Simulation summary

zinc-blende boron arsenide, interstitial Sn (Sn_i) diffusion, q=0 by HSE06 (remark: this method missed its lab check) -> 3D migration barrier 2.85 eV
diamond-cubic silicon, vacancy-assisted diffusion of substitutional Ga on Si sites, q=-1, unpaired electrons: 2 by HSE06 -> 3D migration barrier 1.37 eV, maximum E_saddle among steps that move the dopant 0.22 eV
zinc-blende ZnSe, interstitial Ru (Ru_i) diffusion, q=0, unpaired electrons: 2 by HSE06 -> 3D migration barrier 0.86 eV
fluorite-type strontium chloride, Sr vacancy (Va_Sr) diffusion, q=-2 by RPA+ on r2SCAN's orbitals (remark: not checked against measurements) -> hopping barrier ΔE_m for the shortest site-to-site jump (4.95 Å) 1.68 eV